Calculated properties

* Cd2S3Zn (I-4m2, #119), -3% biaxial strain in the (001) plane: PBE energy relative to the unstrained cell 8.695 meV/atom, mean in-plane stress, positive in tension -1.915 GPa
* wurtzite-derived N2SiZn, -1.5% uniaxial strain along [100]: PBEsol energy relative to the unstrained cell 2.323 meV/atom, uniaxial stress, positive in tension -4.694 GPa